When the band of the rock of CH3 bonded to Si (the highest in wavenumber of 3 such; 3 modes per cell) at the reacting site after the step O-H* + SiMe3(NMe2) → O-SiMe3* + HNMe2 on dehydrated a-SiO2 with 1.4 free OH groups per nm² and strained, exposed Si atoms (cell covering 1.5 square nanometres) is calculated with r2SCAN+rVV10 (remark: such values missed their lab check in r2SCAN+rVV10; one small patch, and a learned potential made the glass; the product may have lower forms), the intensity-weighted harmonic frequency ΣI_iω_i/ΣI_i is 872 1/cm and the harmonic wavenumber after deuteration (H → D) is 760 1/cm.

We ran GGA-PBEsol on pseudomorphic Ni on monolayer h-BN (remark: the same calculation in r2SCAN+rVV10 missed its lab check on wetting) and found that its per-atom energy of deposited monolayer 1 relative to the unstrained bulk metal (negative if the film wets the substrate) is 1.57 eV, its differential formation energy per atom of monolayer 2 (reference: unstrained bulk metal) is -0.26 eV, its differential formation energy per atom of monolayer 3 (reference: unstrained bulk metal) is 0.03 eV, its change in surface free energy from the first ML at 0 K, with the metal chemical potential set to the bulk metal is 4.65 J m-2 and its binding energy per atom of the first monolayer relative to free atoms (positive = bound) is 3.89 eV.

When the reaction Mo(NH)Br2* + H* → Mo(NH)Br* + HBr* on Mo/N-terminated β-Mo2N(001) is calculated with harmonic transition-state theory on RPBE//rev-vdW-DF2 (remark: close to its periodic image, so may depend on the cell's size; probably too high; no saddle, and the path may rise further), the log10(kf/s⁻¹) at 200 °C, per site at unit coverages is -7.6, the log10(kf/s⁻¹) at 300 °C, per site at unit coverages is -3.7, the log10(kf/s⁻¹) at 400 °C, per site at unit coverages is -0.9 and the log10(k_rev/s⁻¹) at 300 °C, per site at unit coverages is 6.7.

We ran PBEsol ΔSCF on r2SCAN+rVV10 geometries on a surface Co atom (bonded to 7 Si, and to Si of the adsorbate; 0.5 Å below the adsorbate-free surface's top heavy atom) beside reacted SiH3(NMe2) (split into C2H8NSi (on Co and Si) and H (on Co and Si)) on uncovered (111) face of CoSi2 with a terminal silicon–cobalt–silicon trilayer (surface coverage 0.91 nm⁻²) (remark: its lab check passed, but had no case like this; its calibration, in a metal, may not carry over; other products may be lower) and found that its EB(Co 2p3/2) (EF = 0, calibrated to one experimental line) is 778.78 eV.

We ran r²SCAN on the 180° domain wall on (100) in polar orthorhombic (Pca21) Hf0.5Zr0.5O2 (with the tetragonal pattern kept and the polar layers in register, cations ordered in planes that alternate along c, at -2% biaxial strain across the polar axis) (remark: not checked against measurements) and found that its DW energy is 270.9 mJ/m², its areal energy barrier for the whole domain wall to move by one step, oxygen not leaving its cation tetrahedron is 82.1 mJ/m² and its polarisation jump ΔP across the wall, oxygen not leaving its cation tetrahedron is 117.6 μC/cm2.

We ran DD-r2SCAN on a W atom occupying a Hf lattice site in ferroelectric orthorhombic HfO2 (energetically preferred configuration in each charge state) (remark: not checked against measurements) and found that its (+/0) level relative to the valence band maximum is 3.73 eV, its pressure coefficient of the (+1/0) transition level relative to the valence band maximum is 14 meV/GPa and its ∂(E_CBM − ε(+1/0))/∂P is -3 meV/GPa.

When HCN* → CH* + N* on Si-terminated TiSi(210) (b < c < a) is calculated with rev-vdW-DF2 (remark: not checked against measurements), the reaction energy E_rxn, non-interacting separate adsorbates is -0.57 eV.

When N on O's site in ZnInGaO4 (R3m) (ordered model, (3 Ga + 1 Zn)-coordinated O site, charge -1, no free-carrier scattering, 1e20 defects/cm³, averaged over directions) is calculated with PBEsol (partly with r2SCAN force constants) + T-matrix and Boltzmann transport (remark: the same calculation in r2SCAN missed its lab check on dopants that give free carriers; the defect's scattering is probably a little low; the real, disordered material conducts heat much less well; probably a little high, from the phonon mesh), the relative decrease in lattice thermal conductivity κL at 300 K is 3.6 % and the 300 K thermal resistivity rise due to defects is 1.6 m K/kW.